Simulation summary

Compound  System  Functional  Remark  Result
amorphous Si3N4 substrate covered with NH2 at 4.3 per nm² and NH at 4.3 per nm²  etch step (*N)3Si(NH2) + HF(g) → (*N)3SiF + NH3(g) (HF replacing NH2), at the Si that starts bonded to N at 1.72, N at 1.75, N at 1.77 and N at 1.77 Å, whose 1.72 Å bond breaks, 1.16 nm² cell  transition-state theory on HSE06-D3(BJ)//r2SCAN+rVV10  r2SCAN+rVV10 missed its lab check on barriers; its edge-sharing tetrahedra may be unusually reactive; one patch of a glass that a learned potential made; one site of one small amorphous model; the surface is metastable, as it has a lower form  log10 of the elementary-step rate per free surface site in s⁻¹ from the gas at p = 1 Torr and T = 250 °C -0.7; log10 of the elementary-step rate per free surface site in s⁻¹ from the gas at p = 1 Torr and T = 600 °C 0.4; log₁₀[k(25 °C)/s⁻¹] for reaction from the adsorbed complex -7.7; log₁₀[k(250 °C)/s⁻¹] for reaction from the adsorbed complex 0.9; log₁₀[k(600 °C)/s⁻¹] for reaction from the adsorbed complex 5.4
Cl-terminated α-cristobalite SiO2(101) (4.9 Cl nm⁻²)  etch step (*O)3SiCl + HF(g) → (*O)3SiF + HCl(g) (HF replacing Cl), 1.63 nm² cell  transition-state theory on HSE06-D3(BJ)//r2SCAN+rVV10 with a CCSD(T) cluster correction  r2SCAN+rVV10 missed its lab check on barriers  log10 of the elementary-step rate per free surface site in s⁻¹ from the gas at p = 1 Torr and T = 25 °C -20.3; log10 of the elementary-step rate per free surface site in s⁻¹ from the gas at p = 1 Torr and T = 250 °C -10.5; log10 of the elementary-step rate per free surface site in s⁻¹ from the gas at p = 1 Torr and T = 600 °C -5.2; log₁₀[k(25 °C)/s⁻¹] for reaction from the adsorbed complex -13.4
otherwise bromine-terminated Si(001) 2x1 surface  reaction SiH3CH3(g) → SiH2CH3* + H* (dissociative adsorption) at the two atoms of one dimer (bare Si and bare Si), 2.36 nm² cell  transition-state theory on rev-vdW-DF2//r2SCAN+rVV10  r2SCAN+rVV10 missed its lab check on barriers  common logarithm of the barrier-crossing frequency per free site, in s⁻¹, from the gas at 1 Torr and 400 °C 3.9; common logarithm of the barrier-crossing frequency per free site, in s⁻¹, from the gas at 1 Torr and 600 °C 3.4; common logarithm of the barrier-crossing frequency per free site, in s⁻¹, from the gas at 1 Torr and 800 °C 3.1; common logarithm of the barrier-crossing frequency per free site, in s⁻¹, from the gas at 1 Torr and 1000 °C 2.9; lg(k/s⁻¹), adsorbed state → TS, at 400 °C 10.3; lg(k/s⁻¹), adsorbed state → TS, at 600 °C 10.8
Si(001)-(2×1):Cl with a single C atom directly beneath the reaction site  reaction H2(g) + Cl* → H* + HCl(g) (exchange with a surface group; the two bonds swap partners) at a surface Si atom, 2.36 nm² cell  transition-state theory on ωB97M-V//r2SCAN+rVV10  not checked against measurements  common logarithm of the barrier-crossing frequency per free site, in s⁻¹, from the gas at 1 Torr and 400 °C -11.2; common logarithm of the barrier-crossing frequency per free site, in s⁻¹, from the gas at 1 Torr and 600 °C -7.7; common logarithm of the barrier-crossing frequency per free site, in s⁻¹, from the gas at 1 Torr and 800 °C -5.5; common logarithm of the barrier-crossing frequency per free site, in s⁻¹, from the gas at 1 Torr and 1000 °C -4.0
(111) surface of germanium with one Cl atop every top-layer Ge atom  etch step (*Ge)3GeCl + H(g) → (*Ge)2GeHCl + *Ge• (H• breaking the Ge-Ge back bond), 1.25 nm² cell  transition-state theory on HSE06-D3(BJ)//r2SCAN+rVV10 with a ωB97M-V cluster correction  r2SCAN+rVV10 missed its lab check on barriers; semilocal DFT tends to lower or remove radicals' barriers; the saddle may be that of another motion  log10 of the gas-surface reaction rate per open site in s⁻¹ at 1 Torr and 25 °C, gas phase as the initial state 0.9; log10 of the gas-surface reaction rate per open site in s⁻¹ at 1 Torr and 250 °C, gas phase as the initial state 2.7; log10 of the gas-surface reaction rate per open site in s⁻¹ at 1 Torr and 600 °C, gas phase as the initial state 3.7
m-ZrO2(-111) surface hydroxylated with 4.5 bridge-bonded OH per nm²  reaction (O)2Zr(C5H5)(NMe2)* + H2O → (O)2Zr(C5H5)(OH)* + HNMe2 (co-reactant's ligand exchange; following O-H* + ZrCp(NMe2)3 → O-Zr(C5H5)(NMe2)2* + HNMe2 and then O-H* + O-Zr(C5H5)(NMe2)2* → (O)2Zr(C5H5)(NMe2)* + HNMe2; the grafted Zr is bonded to three O of the surface), 1.33 nm² cell  transition-state theory on r2SCAN+rVV10  this method missed its lab check on barriers  common logarithm of the barrier-crossing frequency per free site, in s⁻¹, from the gas at 1 Torr and 300 °C 5.0; common logarithm of the barrier-crossing frequency per free site, in s⁻¹, from the gas at 1 Torr and 400 °C 4.6; lg(k/s⁻¹), adsorbed state → TS, at 100 °C 2.3; lg(k/s⁻¹), adsorbed state → TS, at 200 °C 4.6; lg(k/s⁻¹), adsorbed state → TS, at 300 °C 6.2; lg(k/s⁻¹), adsorbed state → TS, at 400 °C 7.3
otherwise H-saturated Si(110)  reaction AsH3(g) → AsH2* + H* (dissociative adsorption) at two bonded surface atoms (bare Ge and bare Ge), 1.25 nm² cell  transition-state theory on r2SCAN+rVV10  this method missed its lab check on barriers  common logarithm of the barrier-crossing frequency per free site, in s⁻¹, from the gas at 1 Torr and 400 °C 2.6; common logarithm of the barrier-crossing frequency per free site, in s⁻¹, from the gas at 1 Torr and 600 °C 2.6; common logarithm of the barrier-crossing frequency per free site, in s⁻¹, from the gas at 1 Torr and 800 °C 2.7; common logarithm of the barrier-crossing frequency per free site, in s⁻¹, from the gas at 1 Torr and 1000 °C 2.8; lg(k/s⁻¹), adsorbed state → TS, at 400 °C 8.5; lg(k/s⁻¹), adsorbed state → TS, at 600 °C 9.5
clean (100) facet of MgO  etch step CHF3(g) → CHF2 (on 1 Mg and 1 O) + F (on 1 Mg) (CHF3 breaking its C-F bond), 1.41 nm² cell  transition-state theory on HSE06-D3(BJ)//r2SCAN+rVV10  not checked against measurements  log10 of the elementary-step rate per free surface site in s⁻¹ from the gas at p = 1 Torr and T = 25 °C -39.9; log10 of the elementary-step rate per free surface site in s⁻¹ from the gas at p = 1 Torr and T = 250 °C -21.9; log10 of the elementary-step rate per free surface site in s⁻¹ from the gas at p = 1 Torr and T = 600 °C -12.2; log₁₀[k(25 °C)/s⁻¹] for reaction from the adsorbed complex -33.7; log₁₀[k(250 °C)/s⁻¹] for reaction from the adsorbed complex -13.9; log₁₀[k(600 °C)/s⁻¹] for reaction from the adsorbed complex -3.2
a-HfO2 surface, F surface density 6.7 nm⁻²  ligand transfer F* + SiHCl(CH3)2 → H* + SiFCl(CH3)2, which hands H to a top Hf atom (originally bonded to 5 F and 1 O), 1.19 nm² cell  transition-state theory on r2SCAN+rVV10  this method missed its lab check on barriers; a higher saddle may lie on the way; one patch of a glass that a learned potential made; the barrier may be largely the molecule's release from another site; the products lie above the transition state; the surface is metastable, as it has a lower form  log10 of the gas-surface reaction rate per open site in s⁻¹ at 1 Torr and 150 °C, gas phase as the initial state -5.9; log10 of the gas-surface reaction rate per open site in s⁻¹ at 1 Torr and 250 °C, gas phase as the initial state -4.8; log10 of the gas-surface reaction rate per open site in s⁻¹ at 1 Torr and 350 °C, gas phase as the initial state -4.0; log10 of the rate coefficient in s⁻¹ for crossing the activation barrier from the adsorbed state, 150 °C -5.2; log10 of the rate coefficient in s⁻¹ for crossing the activation barrier from the adsorbed state, 250 °C -2.0; log10 of the rate coefficient in s⁻¹ for crossing the activation barrier from the adsorbed state, 350 °C 0.2
monolayer h-BN  etch step F2(g) → F (near the surface, with no covalent bond to it) + F (on 1 B) (F2 breaking its F-F bond), 1.35 nm² cell  transition-state theory on HSE06-D3(BJ)//r2SCAN+rVV10  not checked against measurements; a spin crossing wasn't calculated  log10 of the elementary-step rate per free surface site in s⁻¹ from the gas at p = 1 Torr and T = 25 °C -4.3; log10 of the elementary-step rate per free surface site in s⁻¹ from the gas at p = 1 Torr and T = 250 °C -1.0; log10 of the elementary-step rate per free surface site in s⁻¹ from the gas at p = 1 Torr and T = 600 °C 0.9
amorphous Si2N2O with 1.7 NH2, 3.4 OH and 3.4 NH per nm²  etch step (*NH)(*O)SiF2 + H2O(g) → (*NH)SiF2(OH) + *OH (H2O breaking the Si-O back bond; once the site has reacted with 1 HF), at the Si that starts bonded to F at 1.58, F at 1.60, O at 1.62 and N at 1.68 Å, whose 1.62 Å bond breaks, 1.18 nm² cell  transition-state theory on rev-vdW-DF2//r2SCAN+rVV10  r2SCAN+rVV10 missed its lab check on barriers; a higher saddle may lie on the way; its edge-sharing tetrahedra may be unusually reactive; one patch of a glass that a learned potential made; one site of one small amorphous model; the surface is metastable, as it has a lower form  log10 of the elementary-step rate per free surface site in s⁻¹ from the gas at p = 1 Torr and T = 25 °C -15.5; log10 of the elementary-step rate per free surface site in s⁻¹ from the gas at p = 1 Torr and T = 250 °C -8.2; log10 of the elementary-step rate per free surface site in s⁻¹ from the gas at p = 1 Torr and T = 600 °C -4.2; log₁₀[k(25 °C)/s⁻¹] for reaction from the adsorbed complex -11.8; log₁₀[k(250 °C)/s⁻¹] for reaction from the adsorbed complex -1.7; log₁₀[k(600 °C)/s⁻¹] for reaction from the adsorbed complex 3.7
clean Si(001)-(2×1) with one Sb substituted at the closest like top-layer site that is not bonded to the reaction site  reaction SiH2Cl2(g) → SiHCl2* + H* (dissociative adsorption) at the two atoms of one dimer (bare Si and bare Si), 2.36 nm² cell  transition-state theory on rev-vdW-DF2//r2SCAN+rVV10  r2SCAN+rVV10 missed its lab check on barriers  common logarithm of the barrier-crossing frequency per free site, in s⁻¹, from the gas at 1 Torr and 400 °C 1.8; common logarithm of the barrier-crossing frequency per free site, in s⁻¹, from the gas at 1 Torr and 600 °C 1.7; common logarithm of the barrier-crossing frequency per free site, in s⁻¹, from the gas at 1 Torr and 800 °C 1.7; common logarithm of the barrier-crossing frequency per free site, in s⁻¹, from the gas at 1 Torr and 1000 °C 1.7; lg(k/s⁻¹), adsorbed state → TS, at 400 °C 10.2; lg(k/s⁻¹), adsorbed state → TS, at 600 °C 10.6